Ga4Al2N5P (space group Cm), neutral Ga vacancy (site 3 of 4), 36-atom cell by DFT-LDA (remark: doubtful) → net μ_spin per cell 1.005 μB
hexagonal LiO (space group P63/mmc), As substituting for O, 2.78% As by DFT (PBEsol) → net μ_spin per cell 1 μB, highest spin magnetic moment among all atomic sites 0.160 μB
tetradymite-type Sb2SeTe2 (space group R-3m), titanium dopant on an antimony site (Ti_Sb), 1-in-14 replacement by PBEsol+SOC (remark: doubtful: the moment doesn't fit the electron count, so bands are partly filled on this k-mesh) → net μ_spin per cell 0.611 μB, highest spin magnetic moment among all atomic sites 0.452 μB, largest orbital moment magnitude on any atom 0.051 μB
zirconium germanate (space group C2/c), iron dopant on a zirconium site (Fe_Zr), 1-in-4 replacement by r2SCAN meta-GGA → net μ_spin per cell 4.059 μB, highest spin magnetic moment among all atomic sites 3.773 μB